* free-standing (001) slab of polar orthorhombic (Pca21) ZrO2 with 6 cation layers, polar axis [001], 1×2 slab with 2 OH⁻ added to the positively poled face and 2 H⁺ to the negatively poled face, 2 Zr replaced by Dy and 1 O removed per 53 Å² cell, Dy in the outermost cation layer of the positively poled face: one-shot HSE06 on r2SCAN+rVV10 orbitals and geometries (remark: the same calculation in r2SCAN+rVV10 missed its lab check; includes a lasting rearrangement of the host; the doped film is only metastable with the dopants in the middle; includes a rearrangement of a face with the dopants in the middle) Dy segregation energy relative to the film centre, negative when favourable -0.077 eV per Dy
* unsupported (-111) nanosheet comprising 6 cationic layers of m-Hf0.5Zr0.5O2 (P21/c), Hf and Zr on alternating cation planes, unpassivated surfaces, 2 Dy_Hf and 1 V_O per 44 Å² supercell, dopants in the first (outermost) cation layer: r2SCAN on r2SCAN+rVV10 geometries (remark: the same calculation in r2SCAN+rVV10 missed its lab check) Dy segregation energy relative to the film centre, negative when favourable -1.034 eV per Dy